{"formula": "Bi(0001) bonded to SrSnO3(001)", "xc": "r²SCAN+rVV10", "equilibrium interfacial distance d0 [Å]": 2.18}
{"formula": "Nb2C(011)/ScF3(100)", "xc": "r²SCAN+rVV10", "remark": "this method failed a lab check: work of separation", "separation work [J m⁻²]": 1.34}
{"formula": "InGaP2(112) [zincblende (110)]/hexagonal GaN(11-20)", "xc": "r²SCAN+rVV10", "separation work [J m⁻²]": 1.31, "shortest film–substrate distance [Å]": 1.78, "interfacial dipole energy [eV]": 0.21}
{"formula": "Al(111) bonded to BAs(110)", "xc": "r²SCAN+rVV10", "equilibrium interfacial distance d0 [Å]": 2.09}
{"formula": "Cu(111) bonded to LaScO3(001)", "xc": "r²SCAN+rVV10", "equilibrium interfacial distance d0 [Å]": 1.77}
{"formula": "TaB on ZnS(001)", "xc": "DFT (r2SCAN)", "interface energy E_int [J m⁻²]": 1.77}
{"formula": "RhSi(110)/tetragonal BaTiO3(110) Schottky contact", "xc": "r²SCAN+rVV10 with HSE06 band edges", "remark": "this method failed a lab check: a barrier's change between two metals on one substrate", "n-type barrier height [eV]": 0.01, "p-type barrier height [eV]": 3.27}
{"formula": "Pm(0001)/ZrS2(0001)", "xc": "r²SCAN+rVV10", "shortest film–substrate distance [Å]": 2.77, "interfacial dipole energy [eV]": -2.05}
{"formula": "film of a-Al0.7Ti0.3O1.2N0.3 on GaN", "xc": "r²SCAN with hybrid band edges", "remark": "a learned potential made the glass", "valence band offset (hole barrier) [eV]": 0.432}
{"formula": "Al(111) bonded to YF3(001)", "xc": "r²SCAN+rVV10", "equilibrium interfacial distance d0 [Å]": 2.19}
{"formula": "monolayer WSSe (S side down) on AuAl2(111)", "xc": "r²SCAN+rVV10", "Wad (unrelaxed) [J m⁻²]": 0.583, "monolayer–substrate separation [Å]": 2.525, "work function Φ of the contact [eV]": 4.437, "vacuum level shift on adding the 2D layer [eV]": -0.611}
{"formula": "NiAs/3C-SiC(001) metal-semiconductor junction", "xc": "DFT (r2SCAN)", "interface energy E_int [J m⁻²]": 1.37}
{"formula": "Ti5Si4(100)/InN(10-10)", "xc": "r²SCAN+rVV10", "remark": "this method failed a lab check: work of separation", "separation work [J m⁻²]": 3.13}
{"formula": "largely disordered Y3Al on a-HfO2, interfacial oxygen 4.5 nm⁻²", "xc": "DFT (r2SCAN)", "remark": "a learned potential made the glass", "electrode work function (WF) after interface cleavage [eV]": 3.099}
{"formula": "Pd(111) bonded to corundum-structured Al2O3(01−12)", "xc": "r²SCAN+rVV10", "equilibrium interfacial distance d0 [Å]": 2.07}
{"formula": "TaNi3(010)/rhombohedral InSe(0001)", "xc": "r²SCAN+rVV10", "remark": "this method failed a lab check: work of separation", "separation work [J m⁻²]": 1.42}